Computed values

1. hydroxylated (001) surface of monoclinic HfO<sub>2</sub> with 7.6 bridging OH groups per nm², F atom (bonded to Hf of the surface) of reacted HF (split into F (on Hf) and H (on O)), coverage 0.95 per nm²: HSE06 ΔSCF on r²SCAN+rVV10 geometries (remark: not checked against measurements; other products may be lower) F 1s BE shift (reference: F attached to H in HF vapor) -5.36 eV